First-principles data

When HfZrV2Sn2 [Cmcm] is calculated with AM05 (remark: doubtful: it includes the strain energy of another functional's geometry), the energy of mixing ΔE_mix (reference states: HfVSn and ZrVSn, both in space group I4/mmm) is 0.125 meV atom⁻¹.
When ordered Hf0.75Zr0.25VSn [Amm2, No. 38] is calculated with HSE03 (remark: doubtful: the cell and its end members may not have kept one structure), the energy of mixing ΔE_mix (reference states: HfVSn and ZrVSn, both in space group I4/mmm) is -1.655 meV atom⁻¹.